The reaction HfCp(OMe)3 → Hf(OMe)3* + C5H5* (HfCp(OMe)3 = (cyclopentadienyl)trimethoxohafnium) on disordered RuO2 layer on Ru(0001), with 3.8 OH per nm² (a model of ruthenium's native oxide) (1.57 nm² cell, gas at 10 Pa) was studied in transition-state theory on r²SCAN+rVV10 (remark: this method missed its lab check on sticking probabilities; a lower path may exist; includes a change of the surface's moments; includes a rearrangement of the surface; one patch of a glass that a learned potential made; with estimated vibrations), where its lg(A/s⁻¹) for the forward reaction of the adsorbed reactant, T = 250 °C equals 12.5 and its log k (base 10, k in s⁻¹) for the surface reaction from the adsorbed state at 250 °C equals -2.7.
Within HSE06-D3(BJ)//r²SCAN+rVV10, tricarbonyl(trimethylenemethane)ruthenium adsorbed on a full inhibitor layer of butanethiol (bound by BuSH → C4H9S* + H*; 0.8 per nm²) on bare amorphous HfO₂ substrate (1.19 nm² supercell) (remark: not checked against measurements; one patch of a glass that a learned potential made) is found to have a molecular adsorption energy (negative if bound) of -1.23 eV.
HfCl4 adsorbed on a full inhibitor layer of trimethoxy(propyl)silane (bound by Si(nPr)(OMe)3 → SiC6H15O3* + ½ H2; 1.4 per nm²), less one molecule per cell, on clean Co(0001) surface (10 Pa gas pressure, 1.47 nm² cell) was studied in transition-state theory on optB88-vdW//r²SCAN+rVV10 (remark: not checked against measurements; the inhibitors move aside, over an unknown barrier; with estimated vibrations), where its base-10 logarithm of the equilibrium fractional coverage of the intact adsorbate at 250 °C, without reactions equals 0.0.
Within transition-state theory on optB88-vdW//r²SCAN+rVV10, the reaction N-H* + SiMe3(NMe2) → N-SiMe3* + HNMe2 (SiMe3(NMe2) = (dimethylamino)trimethylsilane) on θ-TaN(0001) with 1 ML NH on the next-layer N sites (10 Pa gas pressure, 0.89 nm² cell) (remark: r2SCAN+rVV10 missed its lab check on sticking probabilities; a structure isn't fully relaxed; its electronic state is in doubt) is found to have a log10 of the net rate per site in s⁻¹ at 150 °C, for this reaction in the absence of competing ones of -30.8, a log10 of the net rate per site in s⁻¹ at 250 °C, for this reaction in the absence of competing ones of -25.6, a log10 of the net rate per site in s⁻¹ at 350 °C, for this reaction in the absence of competing ones of -22.1 and a log10 of the net rate per site in s⁻¹ at 450 °C, for this reaction in the absence of competing ones of -19.5.
The reaction SiCl4 → SiCl3* + Cl* on bare Si(100), with buckled dimers (p(2×2)) (1.18 nm² cell, gas at 10 Pa) was studied in transition-state theory on r²SCAN+rVV10 (remark: this method missed its lab check on sticking probabilities; a lower path may exist; the path was followed in a higher electronic state), where its Arrhenius activation energy Ea with the adsorbed state as initial state, T = 250 °C equals 0.34 eV and its lg(A/s⁻¹) for the forward reaction of the adsorbed reactant, T = 250 °C equals 12.2.
Within transition-state theory on HSE06-D3(BJ)//r²SCAN+rVV10, the reaction O-H* + HfCl4 → O-HfCl3* + HCl at a full inhibitor layer of butylphosphonic acid (bound by BuPO3H2 + OH* → PC4H10O3* + H2O; 1.4 per nm²), less one molecule per cell, on amorphous WO₃, OH coverage 4.1 nm⁻² (native WOx model) (10 Pa gas pressure, 1.46 nm² cell) (remark: not checked against measurements; one patch of a glass that a learned potential made; with estimated vibrations) is found to have a log10 of the net rate per site in s⁻¹ at 150 °C, for this reaction in the absence of competing ones of 4.1, a log10 of the net rate per site in s⁻¹ at 250 °C, for this reaction in the absence of competing ones of 4.1 and a log10 of the net rate per site in s⁻¹ at 350 °C, for this reaction in the absence of competing ones of 3.9.
Within transition-state theory on rev-vdW-DF2//r²SCAN+rVV10, the reaction [C2H5S2]* + Ru(EtCp)2 → EtCp* + [C2H5S2]Ru(EtCp)* (Ru(EtCp)2 = bis(ethylcyclopentadienyl)ruthenium) at a full inhibitor layer of 1,2-ethanedithiol (bound by ethanedithiol → C2H5S2* + ½ H2; 3.4 per nm²), less one molecule per cell, on clean TiN (100) facet (10 Pa gas pressure, 1.78 nm² cell) (remark: not checked against measurements; an unconfirmed saddle; other bonds change too; the product can fall back, so it assumes a further step that takes 1 s; the reference layer relaxed to a lower form; with estimated vibrations) is found to have a log10 of the net rate per site in s⁻¹ at 150 °C, for this reaction in the absence of competing ones of -16.8, a log10 of the net rate per site in s⁻¹ at 250 °C, for this reaction in the absence of competing ones of -16.2 and a log10 of the net rate per site in s⁻¹ at 350 °C, for this reaction in the absence of competing ones of -15.9.
Within transition-state theory on r²SCAN+rVV10, the reaction C5H9O2* → C5H9O* + O* at a full inhibitor layer of pivalic acid (bound by tBuCOOH → C5H9O2* + ½ H2; 3.8 per nm²) on clean Ru(0001) surface (1.57 nm² supercell) (remark: this method missed its lab check on layers' densities and losses; faster ways of decomposing weren't searched; the loss may only thin the layer; the product can fall back, so it assumes a further step that takes 1 s; the products may lie far above their lowest places; with estimated vibrations) is found to have a log10 of the net rate per site in s⁻¹ at 150 °C, for this reaction in the absence of competing ones of -4.5, a log10 of the net rate per site in s⁻¹ at 250 °C, for this reaction in the absence of competing ones of -3.6, a log10 of the net rate per site in s⁻¹ at 350 °C, for this reaction in the absence of competing ones of -3.1 and a log10 of the net rate per site in s⁻¹ at 450 °C, for this reaction in the absence of competing ones of -2.7.